Calculated properties

formula & space group & case & theory & remark & result \\
\hline
Mo₂GaC MAX phase & P6₃/mmc & - & r2SCAN+rVV10 & - & density of electronic states g(E) within roughly 0.4 eV on either side of the Fermi level 0.549 states/eV per atom \\
LaScNiP₂ & P6₃mc & neutral lanthanum antisite on the scandium site (La_Sc), 30-atom cell, chemical potentials of the pure elements & SevenNet-l3i5 (machine-learned potential) & - & formation enthalpy 0.78 eV \\
CoPtO₃ & Cmmm & - & PBEsol & - & volume per atom 10.4 Å³/atom \\
InGaSSe₂ & R3m & - & vdW-DF2 & doubtful: the gap is so narrow that the bands may be crossed or inverted & calculated energy band gap 0.10 eV \\
B-Ta₂O₅ & - & tantalum-site silver (Ag_Ta), 1 out of 8 & PBEsol & - & substitutional energy 12.80 eV \\
ScInAl(112̄0) surface & P6̄m2 & slab thickness = 11.6 Å & HSE06 & - & work function Φ 4.24 eV \\
Ca4YSe5 & I4/mmm & (001) surface, 14.6 Å film & PBEsol & - & work function Φ 2.75 eV \\
Sr4Ca4Si3Ge & I4mm & - & LDA & doubtful: it includes the strain energy of another functional's geometry & ΔHf -0.48 eV per atom \\